Computed values

Within PBEsol, cubic double perovskite Ba₂YIrO₆ is found to have a room-temperature resistivity of 64.0 μΩ·cm. Within PBEsol, Co₈N [Fm3̄m, #225] is found to have a room-temperature resistivity of 25.0 μΩ·cm. MgNb₃Ru₄ [I4/mmm, #139] was studied in r2SCAN, where its room-temperature resistivity equals 49.0 μΩ·cm. Within r2SCAN, Hf2Si [I4/mcm] is found to have a room-temperature resistivity of 23.0 μΩ·cm. Hf3N [P6322] was studied in r2SCAN, where its room-temperature resistivity equals 70.0 μΩ·cm. Pd₅AlSi [P4/mmm, #123] was studied in r2SCAN, where its room-temperature resistivity equals 12.0 μΩ·cm. NbV2C [Cmcm] was studied in r2SCAN, where its room-temperature resistivity equals 16.0 μΩ·cm. L21 DyAg₂In was studied in r2SCAN, where its room-temperature resistivity equals 20.0 μΩ·cm.